Co2PdNi4 (R-3m), +1.2% biaxial strain in the (0001) plane; DFT-PBE; V/N 11.9 Å3/atom
NiPt$_{2}$CoSi$_{2}$ (R-3m); DFT-PBE; density of states within about 0.2 eV of the Fermi energy 0.683 states/eV per atom; spin polarization ratio near the Fermi energy -51.99 %; maximum spin magnetic moment on a single atom 1.573 Bohr magnetons
Al$_{5}$Ni (C2/m); EAM (force field); bulk modulus B$_{0}$ 98 GPa
antifluorite Na2S (Fm-3m); DFT-PBE; total (electronic + ionic) dielectric constant 7.0; vs measured: static permittivity = 5
W$_{3}$Ta$_{5}$C$_{8}$ (R-3m); MACE-MPA-0 (machine-learned potential) (remark: without LO-TO splitting); highest-frequency Γ mode without LO–TO splitting 608 1/cm
HgSrAsBr (Pmm2); DFT-PBE; aggregate shear-wave velocity V$_{S}$ 1.302 km s⁻¹; Θ$_{D}$ (elastic) 135.0 K
GeSi3O8 (Cmmm); GW (G0W0 from PBEsol); calculated electronic band gap 6.47 eV
NbPI (P-6m2); PBE+D3(BJ); cell parameter a 3.546 Å; c-axis lattice parameter 11.81 Å; calculated density 6.473 g/cm³; mean distance to the closest neighbouring atom 2.657 Å; minimum first-shell coordination distance d$_{min}$ of Nb 2.501 Å; longest Nb bond length in the first coordination shell 2.813 Å